DFT results

formula & case & method & W–O(leaving group) Wiberg bond index & IAO-derived partial atomic charge on the O being displaced [e] \\
\hline
the transition state in the aqueous cleavage of the W-O bond of WO2(OH)-OWO2OH (a cluster model of WO3) by OH⁻ & 4 further explicit waters, etchant at 1 mol/L, hydrolysis; at this point: W-O breaks & ωB97M-V/SMD//B3LYP-D4 & 0.09 & -0.75 \\